Task: estimate the DFT-r2SCAN result for PtPd5La2 (space group Pbam).
Answer: EFG tensor eigenvalue Vzz for Pt -26.0 ×10²¹ V/m² and asymmetry parameter of the electric field gradient at Pt 0.02

Q: What does DFT-r2SCAN give for AuTi2HfN (space group P4/mmm)?
A: The EFG tensor eigenvalue Vzz for Au is 2.19 ×10²¹ V/m², the asymmetry parameter of the electric field gradient at Au is 0.00, the absolute value of eQV_zz/h at the gold nucleus is 29.0 MHz and the Au NQR frequency ν_NQR (highest line) is 14.5 MHz.

Task: estimate the r²SCAN+U result for IrCuSr2O6 (space group I4/m).
Answer: EFG tensor eigenvalue Vzz for Ir -5.54 ×10²¹ V/m², asymmetry parameter of the electric field gradient at Ir 0.08, absolute value of eQV_zz/h at the iridium nucleus 109 MHz and Ir NQR frequency ν_NQR (highest line) 54.7 MHz

Task: estimate the DFT-r2SCAN result for KO2 (space group Immm).
Answer: EFG tensor eigenvalue Vzz for K 0.86 ×10²¹ V/m², asymmetry parameter of the electric field gradient at K 0.29, absolute value of eQV_zz/h at the potassium nucleus 1.25 MHz, K NQR frequency ν_NQR (highest line) 0.636 MHz, EFG tensor eigenvalue Vzz for O -23.7 ×10²¹ V/m² and asymmetry parameter of the electric field gradient at O 0.90